Calculated properties

Calculations on rutile TiO2 with 2 Ga for Ti and 1 O vacancy in 8 formula units (lowest arrangement found, (001) film at +2% biaxial strain, space group P1, the ideal rutile cell's axes a ≤ b, single domain at 0 K and fixed strain) with LDA (remark: the same calculation in r2SCAN+rVV10 missed its lab check; the cell is polar, so this may be a frozen ferroelectric's response; undoped rutile TiO2 comes out much too soft) yield a permittivity between fields of ±1 MV/cm (normal to the film) of 52.7, a polarization induced by 1 MV/cm (normal to the film, in the stiffer sense) of 4.57 μC/cm² and an energy density stored at 1 MV/cm (normal to the film, in the stiffer sense) of 2.28 J/cm³.

Calculations on CaTiO<sub>3</sub> (perovskite, 8 f.u.) with 1 Al-for-Ti and 1 Ta-for-Ti substitutions (lowest arrangement found, stress-free, space group P-1, pseudocubic axes a ≤ b ≤ c, single domain at 0 K and fixed strain) with r2SCAN+rVV10 with PBEsol's Born charges and ε∞ (remark: this method missed its lab check; r2SCAN+rVV10 overestimates undoped CaTiO3's permittivity) yield a permittivity between fields of ±1 MV/cm (along c) of 118, a polarization induced by 1 MV/cm (along c) of 10.40 μC/cm² and an energy density stored at 1 MV/cm (along c) of 4.35 J/cm³.

With PBEsol, we obtain for SrTiO<sub>3</sub> with the perovskite structure ((110) film at +0.5% biaxial strain, space group Cc, pseudocubic axes a ≤ b, single domain at 0 K and fixed strain) (remark: the same calculation in r2SCAN+rVV10 missed its lab check; functionals disagree on how polar it is; seems to include a switch that may be irreversible; the cell is polar, so this may be a frozen ferroelectric's response; omits the quantum motion that keeps real SrTiO3 non-polar) a permittivity between fields of ±1 MV/cm (normal to the film) of 297, a polarization induced by 1 MV/cm (normal to the film, in the stiffer sense) of 10.25 μC/cm² and an energy density stored at 1 MV/cm (normal to the film, in the stiffer sense) of 4.31 J/cm³.

With LDA, we obtain for rutile-type TiO<sub>2</sub> with 1 substitutional Ga on the Ti sublattice and 1 interstitial H per 8-formula-unit cell (stress-free P1 phase, most stable arrangement tested, ideal rutile frame with a ≤ b, single-domain state at fixed strain and 0 K) (remark: the same calculation in r2SCAN+rVV10 missed its lab check; undoped rutile TiO2 comes out much too soft) a permittivity between fields of ±1 MV/cm (along b) of 108, a polarization induced by 1 MV/cm (along b, in the stiffer sense) of 9.00 μC/cm², an energy density stored at 1 MV/cm (along b, in the stiffer sense) of 4.24 J/cm³, a polarization induced by 1 MV/cm (along b, in the softer sense) of 9.94 μC/cm² and an energy density stored at 1 MV/cm (along b, in the softer sense) of 4.85 J/cm³.

Calculations on rutile TiO<sub>2</sub> with 2 Ti replaced by Si in a supercell of 8 formula units (1 SQS, zero stress, SG Cm, ideal rutile axes a ≤ b, single domain, 0 K, const. strain) with PBEsol (remark: the same calculation in r2SCAN+rVV10 missed its lab check; the cell is polar, so this may be a frozen ferroelectric's response; undoped rutile TiO2 comes out much too soft) yield a permittivity between fields of ±1 MV/cm (along b) of 98.8, a polarization induced by 1 MV/cm (along b, in the stiffer sense) of 8.33 μC/cm², an energy density stored at 1 MV/cm (along b, in the stiffer sense) of 3.34 J/cm³, a polarization induced by 1 MV/cm (along b, in the softer sense) of 8.99 μC/cm² and an energy density stored at 1 MV/cm (along b, in the softer sense) of 3.73 J/cm³.

With r2SCAN+rVV10 with PBEsol's Born charges and ε∞, we obtain for the Ruddlesden–Popper (RP) compound Sr<sub>2</sub>TiO<sub>4</sub> ((001) film clamped to the lattice of LaNiO3, space group I4/mmm, the ideal Ruddlesden-Popper cell's axes a ≤ b, single domain at 0 K and fixed strain) (remark: this method missed its lab check) a permittivity between fields of ±1 MV/cm (normal to the film) of 21.6, a polarization induced by 1 MV/cm (normal to the film) of 1.82 μC/cm² and an energy density stored at 1 MV/cm (normal to the film) of 0.92 J/cm³.

With PBEsol, we obtain for CaTiO<sub>3</sub> (perovskite, 8 f.u.) with 1 Mg-for-Ti and 2 Ta-for-Ti substitutions (stress-free P1 cell, most stable ordering found, pseudocubic frame with a ≤ b ≤ c, single-domain state at 0 K, strain held fixed) (remark: the same calculation in r2SCAN+rVV10 missed its lab check; seems to include a switch that may be irreversible; the cell is polar, so this may be a frozen ferroelectric's response; r2SCAN+rVV10 overestimates undoped CaTiO3's permittivity) a permittivity between fields of ±1 MV/cm (along b) of 132, a polarization induced by 1 MV/cm (along b, in the stiffer sense) of 9.39 μC/cm², an energy density stored at 1 MV/cm (along b, in the stiffer sense) of 3.94 J/cm³, a polarization induced by 1 MV/cm (along b, in the softer sense) of 13.88 μC/cm² and an energy density stored at 1 MV/cm (along b, in the softer sense) of 4.01 J/cm³.

With r2SCAN+rVV10 with PBEsol's Born charges and ε∞, we obtain for NaCl-type MgO ((001) film, -2% epitaxial strain, I4/mmm phase, pseudocubic a ≤ b, monodomain, at constant strain and T = 0 K) (remark: not checked against measurements; r2SCAN+rVV10 misses the rise in permittivity seen in real (Be,Mg)O films) a permittivity between fields of ±1 MV/cm (normal to the film) of 11.7, a polarization induced by 1 MV/cm (normal to the film) of 0.94 μC/cm² and an energy density stored at 1 MV/cm (normal to the film) of 0.47 J/cm³.

With PBEsol, we obtain for TiO<sub>2</sub> (rutile) ((110) film at +1% biaxial strain, space group Imma, the ideal rutile cell's axes a ≤ b, single domain at 0 K and fixed strain) (remark: the same calculation in r2SCAN+rVV10 missed its lab check; undoped rutile TiO2 comes out much too soft) a permittivity between fields of ±1 MV/cm (normal to the film) of 175, a polarization induced by 1 MV/cm (normal to the film) of 15.39 μC/cm² and an energy density stored at 1 MV/cm (normal to the film) of 6.82 J/cm³.

Calculations on the Ruddlesden–Popper (RP) compound Sr<sub>5</sub>Ti<sub>4</sub>O<sub>13</sub> ((001) film at -1% biaxial strain, space group Ccce, the ideal Ruddlesden-Popper cell's axes a ≤ b, single domain at 0 K and fixed strain) with PBEsol (remark: the same calculation in r2SCAN+rVV10 missed its lab check) yield a permittivity between fields of ±1 MV/cm (normal to the film) of 61.1, a polarization induced by 1 MV/cm (normal to the film) of 5.32 μC/cm² and an energy density stored at 1 MV/cm (normal to the film) of 2.63 J/cm³.

With r2SCAN+rVV10 with PBEsol's Born charges and ε∞, we obtain for an anatase cell of 16 TiO<sub>2</sub> units in which barium replaces 1 of the titanium atoms and 1 oxygen atom is missing (lowest-energy config. found, stress = 0, SG P1, ideal anatase axes, a ≤ b, single domain, const. strain, T = 0 K) (remark: this method missed its lab check; the anatase cell is partly reconstructed; functionals disagree on whether it's polar; seems to include a switch that may be irreversible; the cell is polar, so this may be a frozen ferroelectric's response) a permittivity between fields of ±1 MV/cm (along a) of 79.2, a polarization induced by 1 MV/cm (along a, in the stiffer sense) of 4.79 μC/cm², an energy density stored at 1 MV/cm (along a, in the stiffer sense) of 2.24 J/cm³, a polarization induced by 1 MV/cm (along a, in the softer sense) of 9.06 μC/cm² and an energy density stored at 1 MV/cm (along a, in the softer sense) of 2.50 J/cm³.

Calculations on SrTiO<sub>3</sub> (perovskite, 4 f.u. cell, 1 La in place of Sr, 1 Al in place of Ti) (most stable configuration considered, (001) epilayer with +3% biaxial strain, P1 symmetry, pseudocubic axes ordered so that a ≤ b, one domain, fixed cell, 0 K) with r2SCAN+rVV10 with PBEsol's Born charges and ε∞ (remark: this method missed its lab check; for one orientation of the dopants; the cell is polar, so this may be a frozen ferroelectric's response; omits the quantum motion that keeps real SrTiO3 non-polar) yield a permittivity between fields of ±1 MV/cm (normal to the film) of 44.2, a polarization induced by 1 MV/cm (normal to the film, in the stiffer sense) of 3.80 μC/cm² and an energy density stored at 1 MV/cm (normal to the film, in the stiffer sense) of 1.89 J/cm³.

With r2SCAN+rVV10 with PBEsol's Born charges and ε∞, we obtain for rutile-type TiO<sub>2</sub> with 2 substitutional Al on the Ti sublattice and 1 vacancy on the O sublattice per 8-formula-unit cell (single-domain epitaxial (001) film at 0 K, biaxial strain of +2%, fixed cell, most stable of the arrangements tested, Cm phase, ideal rutile frame with a ≤ b) (remark: this method missed its lab check; undoped rutile TiO2 comes out much too soft) a permittivity between fields of ±1 MV/cm (normal to the film) of 72.1, a polarization induced by 1 MV/cm (normal to the film, in the stiffer sense) of 5.99 μC/cm² and an energy density stored at 1 MV/cm (normal to the film, in the stiffer sense) of 2.87 J/cm³.

Calculations on the Ruddlesden–Popper (RP) compound Ba<sub>2</sub>ZrO<sub>4</sub> (stress-free, space group P42/ncm, the ideal Ruddlesden-Popper cell's axes a ≤ b, single domain at 0 K and fixed strain) with LDA (remark: not checked against measurements; functionals give different space groups) yield a permittivity between fields of ±1 MV/cm (along b) of 46.9, a polarization induced by 1 MV/cm (along b) of 4.06 μC/cm² and an energy density stored at 1 MV/cm (along b) of 2.02 J/cm³.

Calculations on perovskite CaHfO3 ((001) film at 0% biaxial strain, space group Pnma, pseudocubic axes a ≤ b, single domain at 0 K and fixed strain) with r2SCAN+rVV10 with PBEsol's Born charges and ε∞ (remark: not checked against measurements; functionals give different space groups) yield a permittivity between fields of ±1 MV/cm (normal to the film) of 23.4, a polarization induced by 1 MV/cm (normal to the film) of 1.98 μC/cm² and an energy density stored at 1 MV/cm (normal to the film) of 0.98 J/cm³.

Calculations on perovskite BaTiO3 with 6 Sn for Ti in 8 formula units (one quasi-random cell, stress-free, space group P4mm, pseudocubic axes a ≤ b ≤ c, single domain at 0 K and fixed strain) with r2SCAN+rVV10 with PBEsol's Born charges and ε∞ (remark: not checked against measurements) yield a permittivity between fields of ±1 MV/cm (along b) of 25.1, a polarization induced by 1 MV/cm (along b) of 2.14 μC/cm² and an energy density stored at 1 MV/cm (along b) of 1.07 J/cm³.

Calculations on perovskite SrHfO3 with 1 Hf for Sr and 1 Sr vacancy in 8 formula units (lowest arrangement found, stress-free, space group Pmm2, pseudocubic axes a ≤ b ≤ c, single domain at 0 K and fixed strain) with LDA (remark: not checked against measurements) yield a permittivity between fields of ±1 MV/cm (along a) of 36.3, a polarization induced by 1 MV/cm (along a) of 3.12 μC/cm² and an energy density stored at 1 MV/cm (along a) of 1.56 J/cm³.

With PBEsol, we obtain for rutile TiO2 with 2 Al for Ti and 1 O vacancy in 8 formula units (lowest arrangement found, (101) film clamped to the lattice of RuO2, space group P1, the ideal rutile cell's axes, single domain at 0 K and fixed strain) (remark: the same calculation in r2SCAN+rVV10 missed its lab check; undoped rutile TiO2 comes out much too soft) a permittivity between fields of ±1 MV/cm (normal to the film) of 66.0, a polarization induced by 1 MV/cm (normal to the film, in the stiffer sense) of 5.53 μC/cm² and an energy density stored at 1 MV/cm (normal to the film, in the stiffer sense) of 2.69 J/cm³.

Calculations on perovskite SrTiO3 with 2 Ga for Ti and 1 O vacancy in 4 formula units (lowest arrangement found, stress-free, space group Amm2, pseudocubic axes a ≤ b ≤ c, single domain at 0 K and fixed strain) with LDA (remark: the same calculation in r2SCAN+rVV10 missed its lab check; its symmetry isn't settled; omits the quantum motion that keeps real SrTiO3 non-polar) yield a permittivity between fields of ±1 MV/cm (along b) of 62.2, a polarization induced by 1 MV/cm (along b) of 5.42 μC/cm² and an energy density stored at 1 MV/cm (along b) of 2.67 J/cm³.

With r2SCAN+rVV10 with PBEsol's Born charges and ε∞, we obtain for rutile TiO<sub>2</sub> with 1 Ti replaced by Sn in a supercell of 8 formula units (monodomain epitaxial (110) film, misfit strain -2%, C2/m symmetry, a ≤ b in the ideal rutile setting, at 0 K and constant strain) (remark: this method missed its lab check; undoped rutile TiO2 comes out much too soft) a permittivity between fields of ±1 MV/cm (normal to the film) of 116, a polarization induced by 1 MV/cm (normal to the film) of 10.15 μC/cm² and an energy density stored at 1 MV/cm (normal to the film) of 5.80 J/cm³.

With r2SCAN+rVV10 with PBEsol's Born charges and ε∞, we obtain for PrScO<sub>3</sub> with the perovskite structure (Pnma symmetry, zero-stress reference cell, pseudo-cubic basis c ≥ b ≥ a, single domain, fixed-cell response at 0 K) (remark: not checked against measurements) a permittivity between fields of ±1 MV/cm (along c) of 24.3, a polarization induced by 1 MV/cm (along c) of 2.06 μC/cm² and an energy density stored at 1 MV/cm (along c) of 1.03 J/cm³.

With LDA, we obtain for perovskite BaZrO3 ((001) film at -1% biaxial strain, space group I4/mcm, pseudocubic axes a ≤ b, single domain at 0 K and fixed strain) (remark: not checked against measurements) a permittivity between fields of ±1 MV/cm (normal to the film) of 48.5, a polarization induced by 1 MV/cm (normal to the film) of 4.21 μC/cm² and an energy density stored at 1 MV/cm (normal to the film) of 2.11 J/cm³.

With LDA, we obtain for rutile-type TiO<sub>2</sub> with 2 substitutional La on the Ti sublattice and 1 vacancy on the O sublattice per 16-formula-unit cell (stress-free P1 phase, most stable arrangement tested, ideal rutile frame with a ≤ b, single-domain state at fixed strain and 0 K) (remark: the same calculation in r2SCAN+rVV10 missed its lab check; the rutile cell is partly reconstructed; the rutile cell can't hold a distortion that may lower it; the cell is polar, so this may be a frozen ferroelectric's response; undoped rutile TiO2 comes out much too soft) a permittivity between fields of ±1 MV/cm (along c) of 107, a polarization induced by 1 MV/cm (along c, in the stiffer sense) of 7.74 μC/cm², an energy density stored at 1 MV/cm (along c, in the stiffer sense) of 3.74 J/cm³, a polarization induced by 1 MV/cm (along c, in the softer sense) of 10.96 μC/cm² and an energy density stored at 1 MV/cm (along c, in the softer sense) of 5.99 J/cm³.

Calculations on rutile-structured TiO<sub>2</sub> with In-for-Ti and F-for-O substitutions (1 and 1, respectively, per 8-f.u. supercell) (lowest-energy configuration found, relaxed at zero stress, space group Cm, ideal rutile axes a ≤ b, single domain, clamped, 0 K) with PBEsol (remark: the same calculation in r2SCAN+rVV10 missed its lab check; the cell is polar, so this may be a frozen ferroelectric's response; undoped rutile TiO2 comes out much too soft) yield a permittivity between fields of ±1 MV/cm (along b) of 151, a polarization induced by 1 MV/cm (along b, in the stiffer sense) of 11.72 μC/cm², an energy density stored at 1 MV/cm (along b, in the stiffer sense) of 5.10 J/cm³, a polarization induced by 1 MV/cm (along b, in the softer sense) of 14.81 μC/cm² and an energy density stored at 1 MV/cm (along b, in the softer sense) of 5.76 J/cm³.